Compound	Space group	Case	Theory	Bandwidth W of the frontier d band [eV]	Largest hopping integral in the frontier d bands [eV]	Effective lattice dimensionality set by the strong intersite hopping amplitudes	Energy spread of the frontier d-orbital levels [eV]
Li2Ag2O3	I-4m2	bands: r2scan	r2SCAN	1.54	0.165	2	0.00
Cu2VO7P	Cm	-	PBEsol	0.97	0.138	2	0.00
spinel Cu2GeO4	-	-	PBEsol	1.21	0.125	2	0.00
CuBrCl	P21	-	PBEsol	1.30	0.095	3	0.52
double perovskite strontium copper tellurate	-	-	PBEsol	0.65	0.054	2	0.00
ZnCu2Li6O6	C2/m	-	PBEsol	0.97	0.077	2	0.00
CuRb2Br2Cl2	Cmce	-	PBEsol	0.53	0.056	1	0.00
VCl2F2	I4/mmm	bands: r2scan	r2SCAN	1.58	0.193	2	0.21
ZnCuO2	P-4m2	bands: r2scan	r2SCAN	1.60	0.167	2	0.00
VMoO5 (vanadyl molybdate)	P4/nmm	-	PBEsol	1.47	0.179	2	0.00
ZnCu2O3	F222	-	PBEsol	1.60	0.160	2	0.00